Simulation summary

| Compound | Space group | System | Theory | Remark | Result | experimental value |
|---|---|---|---|---|---|---|
| CuInTe2 | C2/m | - | optB88-vdW | - | electronic DOS in a window of about ±0.2 eV centered on the Fermi energy 0.670 states/eV per atom; ⟨v<sub>F</sub>⟩ 5.654 10⁵ m/s | - |
| WNbSSe<sub>3</sub> | No. 156 | +1% biaxial strain in the (0001) plane | optB86b-vdW | - | electronic DOS in a window of about ±0.2 eV centered on the Fermi energy 0.495 states/eV per atom | - |
| ZrCS | C2/m | +1% biaxial strain in the (001) plane | AM05 | - | electronic DOS in a window of about ±0.2 eV centered on the Fermi energy 0.231 states/eV per atom | - |
| BiSnNiAu | No. 156 | - | DFT (PBEsol) | - | electronic DOS in a window of about ±0.2 eV centered on the Fermi energy 0.468 states/eV per atom; Drude plasma energy ħω_p averaged over directions 6.196 eV; basal-plane Drude plasma energy ħω_p 6.680 eV; c-axis Drude plasma frequency 5.091 eV; (ρλ)_avg over directions 10.89 10⁻¹⁶ Ω m²; product of resistivity and electron mean free path in the ab plane 9.536 10⁻¹⁶ Ω m² | - |
| LiPtSi | No. 216 | - | DFT-LDA | - | electronic DOS in a window of about ±0.2 eV centered on the Fermi energy 0.430 states/eV per atom; ⟨v<sub>F</sub>⟩ 8.499 10⁵ m/s | - |
| Pt<sub>3</sub>PdTe<sub>4</sub> | No. 8 | -1% biaxial strain in the (010) plane | DFT-LDA | - | electronic DOS in a window of about ±0.2 eV centered on the Fermi energy 0.513 states/eV per atom; energy relative to the unstrained structure 1.414 meV/atom; half-trace of the in-plane stress tensor (compression negative) -1.090 GPa | - |
| WHfO<sub>4</sub> | No. 123 | +3% biaxial strain in the (110) plane, other dimensions held | RPBE | - | electronic DOS in a window of about ±0.2 eV centered on the Fermi energy 0.950 states/eV per atom; energy relative to the unstrained structure 33.39 meV/atom; half-trace of the in-plane stress tensor (compression negative) 16.58 GPa | - |
| AlNiLa<sub>2</sub>O<sub>6</sub> | No. 123 | - | DFT (PBEsol) | - | electronic DOS in a window of about ±0.2 eV centered on the Fermi energy 0.101 states/eV per atom; spin polarisation in the vicinity of the Fermi level 1.91 % | - |
| HfSrTe<sub>6</sub> | - | two-dimensional crystal | revPBE | - | electronic DOS in a window of about ±0.2 eV centered on the Fermi energy 0.360 states/eV per atom | - |
| cubic RuCaO<sub>3</sub> | No. 221 | on the lattice of SrRuO3 | DFT (PBEsol) | - | electronic DOS in a window of about ±0.2 eV centered on the Fermi energy 0.525 states/eV per atom; spin polarisation in the vicinity of the Fermi level 6.99 % | - |
| VNbTi<sub>2</sub>Si<sub>4</sub> | No. 47 | - | DFT-LDA | - | electronic DOS in a window of about ±0.2 eV centered on the Fermi energy 0.569 states/eV per atom | - |
| Al<sub>6</sub>Co<sub>2</sub>Pt | No. 123 | - | DFT (PBEsol) | - | electronic DOS in a window of about ±0.2 eV centered on the Fermi energy 0.511 states/eV per atom | - |
| SnGe<sub>9</sub> | No. 44 | +0.75% uniaxial strain along [100] | DFT-LDA | - | electronic DOS in a window of about ±0.2 eV centered on the Fermi energy 0.029 states/eV per atom | - |
| WN | No. 186 | - | DFT (PBEsol) | - | electronic DOS in a window of about ±0.2 eV centered on the Fermi energy 0.686 states/eV per atom; G<sub>VRH</sub> 76.86 GPa; modulus of elasticity (Hill average) 213.6 GPa; C11 383.9 GPa; C12 257.1 GPa; C13 254.8 GPa | WN (phase not stated): Young's modulus = 390 GPa (single crystal) |
| AlB2-type NbB<sub>2</sub> | - | - | PBE+SOC | - | electronic DOS in a window of about ±0.2 eV centered on the Fermi energy 0.345 states/eV per atom; ⟨v<sub>F</sub>⟩ 8.103 10⁵ m/s | - |
| SbVP2I2 | P-6m2 | - | PBE+D3(BJ) | - | electronic DOS in a window of about ±0.2 eV centered on the Fermi energy 0.569 states/eV per atom | - |
| NbTaCN | No. 187 | -2% biaxial strain in the (0001) plane | DFT-LDA | - | electronic DOS in a window of about ±0.2 eV centered on the Fermi energy 0.467 states/eV per atom | - |
| W<sub>2</sub>NbCN<sub>2</sub> | No. 187 | -1.6% biaxial strain in the (0001) plane | PBE+SOC | - | electronic DOS in a window of about ±0.2 eV centered on the Fermi energy 0.275 states/eV per atom | - |
| CSi7 | R3 | +1.6% biaxial strain in the (0001) plane | r2SCAN meta-GGA | - | electronic DOS in a window of about ±0.2 eV centered on the Fermi energy 0.100 states/eV per atom | - |
| AuPtFe<sub>6</sub> | No. 123 | - | DFT (PBEsol) | - | electronic DOS in a window of about ±0.2 eV centered on the Fermi energy 0.996 states/eV per atom; spin polarisation in the vicinity of the Fermi level -59.63 %; maximum local spin moment 2.659 μ_B | - |
| Ru<sub>4</sub>Mo<sub>3</sub>Ti | No. 65 | - | DFT (PBE) | - | electronic DOS in a window of about ±0.2 eV centered on the Fermi energy 0.630 states/eV per atom | - |
| NiAs-type MoN | No. 194 | +1% biaxial strain in the (0001) plane, other dimensions held | DFT (PBEsol) | - | electronic DOS in a window of about ±0.2 eV centered on the Fermi energy 0.465 states/eV per atom; ⟨v<sub>F</sub>⟩ 6.936 10⁵ m/s; energy relative to the unstrained structure 4.786 meV/atom; half-trace of the in-plane stress tensor (compression negative) 7.953 GPa | - |
| RuNb<sub>3</sub>CN<sub>2</sub> | No. 107 | at 4 GPa | PW91 | - | electronic DOS in a window of about ±0.2 eV centered on the Fermi energy 0.563 states/eV per atom | - |
| Ga<sub>3</sub>AlAs<sub>2</sub>Bi<sub>2</sub> | No. 6 | -1% biaxial strain in the (001) plane | DFT (PBEsol) | - | electronic DOS in a window of about ±0.2 eV centered on the Fermi energy 0.092 states/eV per atom | - |
| GaInNSb | No. 160 | - | PBE+D3(BJ) | - | electronic DOS in a window of about ±0.2 eV centered on the Fermi energy 0.238 states/eV per atom | - |
| PbAu<sub>2</sub>CO | No. 38 | on the lattice of Au2GeCO | DFT (PBEsol) | doubtful | electronic DOS in a window of about ±0.2 eV centered on the Fermi energy 0.242 states/eV per atom | - |
| PdPt<sub>3</sub>Ge<sub>2</sub>Si<sub>2</sub> | No. 6 | +1.5% biaxial strain in the (010) plane | DFT-LDA | - | electronic DOS in a window of about ±0.2 eV centered on the Fermi energy 0.262 states/eV per atom; energy relative to the unstrained structure 4.594 meV/atom; half-trace of the in-plane stress tensor (compression negative) 3.238 GPa | - |
| eta2-CuAl | No. 12 | -1.2% uniaxial strain along [001] | DFT (PBE) | - | electronic DOS in a window of about ±0.2 eV centered on the Fermi energy 0.193 states/eV per atom | - |
| TiC | No. 194 | - | DFT (PBE) | - | electronic DOS in a window of about ±0.2 eV centered on the Fermi energy 0.126 states/eV per atom | - |
| Au<sub>2</sub>Th | No. 191 | at 6 GPa | r2SCAN meta-GGA | - | electronic DOS in a window of about ±0.2 eV centered on the Fermi energy 0.541 states/eV per atom; ⟨v<sub>F</sub>⟩ 5.391 10⁵ m/s | - |
| Pb<sub>4</sub>PtRh | No. 97 | +6.75% shear strain between [001] and [110] | DFT (PBE) | - | electronic DOS in a window of about ±0.2 eV centered on the Fermi energy 0.586 states/eV per atom; energy relative to the unstrained structure 5.834 meV/atom; stress in shear 1.208 GPa | - |
| MoTiS<sub>4</sub> | No. 8 | - | PBE+D3(BJ) | - | electronic DOS in a window of about ±0.2 eV centered on the Fermi energy 0.574 states/eV per atom | - |